Calculations on the Ba_Hf-F_O complex in m-HfO2 (on the O site with 3 Hf neighbours at a mean 2.08 Å, net spin 0 μB at charge +1 and 1 μB at charge 0) with HSE06 (remark: one charge is never the lowest (negative U); such values missed their lab check) yield an effective phonon energy (charge +1, along the +1/0 configuration coordinate) of 45 meV, a relaxation energy (charge 0, from the geometry of charge +1) of 4.04 eV, a Huang Rhys factor (charge 0, from the geometry of charge +1) of 130 and an effective phonon energy (charge 0, along the +1/0 configuration coordinate) of 29 meV.